First-principles data

alpha-Al2O3 (space group R-3c), Si on Al's site next to Y on Al's site, charge 0, spin 1/2, about C3 symmetry, nucleus: Al with 6 O at 1.79 to 2.00 Å, 3.76 Å from the atom with the most spin, mean of 3 alike; DD-PBE0 on HSE06 geometries (remark: this charge is never the stable one; the isotropic part lacks core polarization); isotropic ²⁷Al hyperfine coupling a 9.32 MHz; axial ²⁷Al hyperfine coupling b (A∥ = a + 2b) 0.91 MHz
wurtzite aluminum nitride (space group P63mc), Be-Ti pair (Be_Al–Ti_Al), charge -1, spin 1/2, about Cs symmetry, nucleus: Al with 4 N at 1.85 to 1.92 Å, 3.07 Å from the atom with the most spin, mean of 2 alike; DD-PBE0 on HSE06 geometries (remark: the isotropic part lacks core polarization); isotropic ²⁷Al hyperfine coupling a 4.44 MHz; axial ²⁷Al hyperfine coupling b (A∥ = a + 2b) 0.93 MHz